Simulation summary

We ran DD-RSH-CAM with spin-orbit coupling on Mg₃S₂Se (space group Cc) and found that its theoretical band-gap energy is 5.0 eV.

When Cr₇CuO₄₈Sb₈Sr₁₆ (space group I4/m) is calculated with r2SCAN+U, the theoretical band-gap energy is 0.2 eV.

We ran HSE06 on Bi3NbO7 (space group C2221) and found that its theoretical band-gap energy is 3.0 eV.

We ran r2SCAN+rVV10 on As₃BrHg₂ (space group C2/c) and found that its theoretical band-gap energy is 1.2 eV.